First-principles data

5H-BaVO3 was studied in r2SCAN, where its E_form equals -2.95 eV atom⁻¹.

Within LDA, RbCaSbBr6 in P-31m (remark: doubtful: it includes the strain energy of another functional's geometry) is found to have an E_form of -1.56 eV atom⁻¹.

Ag3Ge in Pm-3m was studied in PET-OMat-S (machine-learned potential), where its E_form equals 0.09 eV atom⁻¹.

Within r2SCAN, Sn2GeSi5 in Cmm2 is found to have an E_form of 0.11 eV atom⁻¹.

Within HSE06, LaYSbP in R3m is found to have an E_form of -1.60 eV atom⁻¹.

Within HSE06, GdPd2Al3 in P6/mmm is found to have an E_form of -0.97 eV atom⁻¹.

Cu4Cl2IBr in I-4 was studied in PET-OMAD-S+D3(BJ) (machine-learned potential), where its E_form equals -0.33 eV atom⁻¹.

Ta2FeIr2NiZn2 in P-4m2 was studied in PET-OMat-S (machine-learned potential), where its E_form equals -0.37 eV atom⁻¹.